Simulation summary

Calculations on a Si vacancy near the interface of Si4O5N2 on Si(001) (1.8 Å into the Si from interface 2, at a site bonded to 4 Si) with HSE06 (remark: one site in one model) yield a total spin magnetic moment (q = +1) of 1 μ_B, a d_min(Si–Si) across the vacancy, q = +1 of 3.31 angstrom and a largest atomic Hirshfeld spin population, on Si, charge state +1 of 0.46 μ_B.